{"compound": "Ti2NbVSi4", "space_group": "Pmmm", "method": "DFT (PBEsol)", "atomic volume [A^3/atom]": 14.1}
{"compound": "Hf5C4N", "space_group": "#166", "method": "PET-OMat-S (machine-learned potential)", "Voigt–Reuss–Hill shear modulus [GPa]": 175.8, "Young's modulus (Voigt–Reuss–Hill average) [GPa]": 423.0, "elastic stiffness constant C11 [GPa]": 470.9, "elastic stiffness constant C12 [GPa]": 119.0, "elastic stiffness constant C13 [GPa]": 125.1, "elastic stiffness constant C33 [GPa]": 455.5}
{"compound": "GaAuTe2", "space_group": "R-3m", "method": "DFT (r2SCAN)", "volumetric mass density [g/cm³]": 8.902, "average nearest-neighbor distance [Å]": 2.897, "lattice constant a [Å]": 4.108, "unit-cell edge length c [Å]": 19.98, "mean distance between the gallium site and the 6 closest atoms [Å]": 2.896}
{"compound": "V5MnOs4", "space_group": "#123", "method": "MACE-MPA-0 (machine-learned potential)", "elastic stiffness constant C44 [GPa]": 115.2, "Poisson's ratio ν_H in the Hill approximation": 0.328, "longitudinal wave speed c_L in a polycrystal [km s⁻¹]": 5.464, "speed of sound (shear waves, polycrystal) [km s⁻¹]": 2.763, "θ_D from elastic constants [K]": 388.7}
{"compound": "VNbCN", "space_group": "C2/m", "system": "at 6 GPa", "method": "DFT (PBEsol)", "atomic volume [A^3/atom]": 9.7}
{"compound": "O1-NiO2", "space_group": "P-3m1", "system": "started as C2/m", "method": "DFT (r2SCAN)", "remark": "doubtful: it includes the strain energy of another functional's geometry", "enthalpy of formation [eV/atom]": -0.85}
{"compound": "AlTaNi2", "space_group": "P4/mmm", "method": "PET-OMat-S (machine-learned potential)", "Voigt–Reuss–Hill shear modulus [GPa]": 75.87, "Young's modulus (Voigt–Reuss–Hill average) [GPa]": 199.6, "elastic stiffness constant C11 [GPa]": 247.1, "elastic stiffness constant C12 [GPa]": 154.3, "elastic stiffness constant C13 [GPa]": 144.7, "elastic stiffness constant C33 [GPa]": 240.8}
{"compound": "ScS4", "space_group": "#124", "method": "DFT (r2SCAN)", "bulk modulus [GPa]": 53}
{"compound": "Fe2Mn", "space_group": "Immm", "method": "DFT (r2SCAN)", "remark": "not the ground state", "net magnetization [μ_B/atom]": 3.08}
{"compound": "UPt2Sn", "space_group": "#194", "system": "ε_biax = +0.8% in the (0001) plane", "method": "DFT (r2SCAN)", "remark": "doubtful", "strain energy [meV per atom]": 1.121, "average of the two in-plane principal stresses (tension taken as positive) [GPa]": 1.121}
{"compound": "ordered Mg0.6Zn0.4S0.4Te0.6", "space_group": "#44", "method": "DFT (r2SCAN)", "calculated E_g^dir [eV]": 1.936}
{"compound": "Ba4Ge3O10", "space_group": "#139", "method": "SevenNet-0 (machine-learned potential)", "atomic volume [A^3/atom]": 13.8}
{"compound": "Ni2CuAuTe8", "space_group": "#12", "method": "vdW-DF-C09", "electronic density of states near the Fermi level (within about 0.4 eV) [states/eV per atom]": 0.557}
{"compound": "Hf3Zr3PtSb2", "space_group": "#189", "method": "PET-OMat-S (machine-learned potential)", "atomic volume [A^3/atom]": 21.8}
{"compound": "Rh8Cu", "space_group": "#139", "method": "SevenNet-l3i5 (machine-learned potential)", "bulk modulus [GPa]": 243}
{"compound": "CoRhAu", "space_group": "#129", "method": "MACE-MPA-0 (machine-learned potential)", "atomic volume [A^3/atom]": 14.7}
{"compound": "PdCu2Al3", "space_group": "#123", "system": "ε_biax = -0.8% in the (001) plane", "method": "r2SCAN-L", "calculated bandgap [eV]": 0.00}
{"compound": "MnGe4S5", "space_group": "I4", "method": "PET-OMat-S (machine-learned potential)", "remark": "not the ground state", "bulk modulus [GPa]": 33}
{"compound": "AuAlGeSe4", "space_group": "#82", "method": "hybrid DFT (HSE06)", "enthalpy of formation [eV/atom]": -0.50}
{"compound": "Cd4Hg2SeSTe4", "space_group": "C222", "system": "+1% biaxial strain in the (001) plane", "method": "DFT (r2SCAN)", "calculated E_g^dir [eV]": 0.301}
{"compound": "YPdHg", "space_group": "#189", "method": "DFT (r2SCAN)", "atomic volume [A^3/atom]": 21.5}
{"compound": "Ba3SrTa2O9", "space_group": "#176", "system": "6 GPa", "method": "hybrid DFT (HSE06)", "relative volume change [%]": -5.739}
{"compound": "C32H22O2", "space_group": "#14", "system": "2 GPa", "method": "DD-r2SCANH", "calculated E_g^dir [eV]": 2.746}
{"compound": "Ga2Al5P7", "space_group": "#160", "system": "uniaxial strain ε = +2% along [11-20]", "method": "DFT (r2SCAN)", "m_h* (harmonic average over directions) [m₀]": 0.362, "strain energy [meV per atom]": 3.431, "stress along the uniaxial loading direction (positive for tension) [GPa]": 2.702}